Simulation summary

tetragonal TiFe2In (P4/mmm, No. 123) / MACE-MPA-0 (machine-learned potential) / Hill-averaged shear modulus G_H: 72.24 GPa / Young's modulus E in the Hill approximation: 182.4 GPa / elastic tensor component C11: 215.8 GPa / elastic tensor component C12: 49.15 GPa / elastic tensor component C13: 107.4 GPa / elastic tensor component C33: 202.7 GPa